First-principles data

According to r2SCAN+rVV10, the reaction SiH3(NiPr2) → SiH3* + NiPr2* (dissociative adsorption) on W(110)-(2×1)-O surface (0.5 ML, threefold hollow sites) (1.13 nm² slab cell) has a d(Si–N) at the TS (bond cleaved) of 2.35 Å and a lower bound on the imaginary frequency of the transition state of 93 1/cm.